Calculated properties

Calculations on the C_N defect in N1 Ti1 [I4/mmm, tetragonal] (under +0.75% of biaxial strain in the (001) plane, 1 in 16) with PET-MAD-S 1.6 (machine-learned potential) yield a substitution energy of 1.58 eV. With PET-MAD-S 1.6 (machine-learned potential), we obtain for the P_Si defect (site 2 of 3) in Ge4 Si3 Sn3 [Cm, monoclinic] (1 in 9) a substitution energy of -0.09 eV. Calculations on the Ge_C defect in As2 C1 Sc2 Sr2 [P-6m2, hexagonal] (1 in 4) with SCAN (remark: doubtful: it includes the strain energy of another functional's geometry) yield a substitution energy of -1.63 eV. Calculations on the Bi_Mo defect in 2H-MoSe2 (under +3% of biaxial strain in the (0001) plane, 1 in 8) with PET-OMat-S+D3(BJ) (machine-learned potential) yield a substitution energy of 4.23 eV. Calculations on the P_Ge defect in Ge1 Si5 [P-3m1, trigonal] (1 in 8) with DFT-PBEsol yield a substitution energy of 0.07 eV. Calculations on the P_Se defect in a sheet of S1 Se1 Ti1 (1 in 12) with DFT-PBE yield a substitution energy of 1.58 eV. With DFT-r2SCAN, we obtain for Cl substituting for O (site 1 of 3) in TiV3O8 [Cmmm] (1 in 16) (remark: doubtful: it includes the strain energy of another functional's geometry) a substitution energy of 1.86 eV. Calculations on the Pb_Al defect in C15 CaAl2 [Fd-3m, cubic] (1 in 32) with DFT-PBEsol yield a substitution energy of 0.28 eV. Calculations on the Hg_Al defect in TiSi2-type RuAl2 (1 in 16) with DFT-r2SCAN yield a substitution energy of 2.96 eV. Calculations on the Ba_Cs defect in α-CsHF2 (1 in 8) with DFT-PBE yield a substitution energy of 0.73 eV. With WC, we obtain for Pb substituting for Cr in CdCr2Se4 [I41/amd] (1 in 8) (remark: doubtful: it includes the strain energy of another functional's geometry) a substitution energy of 0.87 eV. Calculations on the Al_Sn defect in S2 Se2 Sn1 Ti1 [P2/m, monoclinic] (1 in 4) with rev-vdW-DF2 yield a substitution energy of -1.45 eV. Calculations on the Hg_Al defect in Al1 Ga1 P2 [P3m1, trigonal] (1 in 9) with DFT-r2SCAN (remark: doubtful: it includes the strain energy of another functional's geometry) yield a substitution energy of 2.82 eV. With DFT-PBEsol, we obtain for the Cu_Ni defect in Mo1 Ni1 P1 [P-62m, hexagonal] (1 in 9) a substitution energy of 1.11 eV. With DFT-PBE, we obtain for Ni substituting for Ru in Ru [Fm-3m] (1 in 27) (remark: doubtful: it includes the strain energy of another functional's geometry) a substitution energy of 0.15 eV. With DFT (LDA), we obtain for the Ti_Zr defect in O2 Zr1 [P42/nmc, tetragonal] (1 in 8) (remark: doubtful) a substitution energy of 1.35 eV.